We ran rev-vdW-DF2 on WMoSeTe3 in P3m1 (biaxially strained by -1.2% in the (0001) plane) and found that its energy relative to the unstrained structure is 4.017 meV per atom and its avg. in-plane stress (+ = tension) is -2.073 GPa.
We ran PET-MAD-S 1.6 (machine-learned potential) on rock-salt AgF (uniaxially strained by -1.2% along [001]) and found that its energy relative to the unstrained structure is 0.177 meV per atom and its uniaxial stress (tension positive) is -0.409 GPa.
We ran DFT-PBE on rhombohedral Sb in R-3m (biaxially strained by -1% in the (10-10) plane) and found that its energy relative to the unstrained structure is 1.125 meV per atom and its avg. in-plane stress (+ = tension) is -0.567 GPa.
We ran DFT-PBEsol on Ge5Si in P3m1 (ε_biax = +2.25% in the (11-20) plane, all other strains zero) and found that its energy relative to the unstrained structure is 11.84 meV per atom and its avg. in-plane stress (+ = tension) is 3.541 GPa.
We ran DFT (r2SCAN) on MgZn4S5 in R3m (-3.6% uniaxial strain along [11-20], other dimensions held) and found that its energy relative to the unstrained structure is 10.58 meV per atom and its uniaxial stress (tension positive) is -4.642 GPa.
We ran DFT (r2SCAN) on Pb2Sn8Se5Te5 in Cm (-0.8% biaxial strain in the (001) plane) and found that its energy relative to the unstrained structure is 0.677 meV per atom and its avg. in-plane stress (+ = tension) is -0.428 GPa.
We ran rigid-ion Morse (force field) on Zr2TiSiO8 in Cmmm (uniaxially strained by -2% along [100]) and found that its energy relative to the unstrained structure is 4.371 meV per atom and its uniaxial stress (tension positive) is -6.417 GPa.
We ran rVV10 on a sheet of NbOBrI (+1.5% biaxial strain in its plane) and found that its energy relative to the unstrained structure is 3.799 meV per atom and its average in-plane stress σ_2D (+ tensile, − compressive) is 1.176 N/m.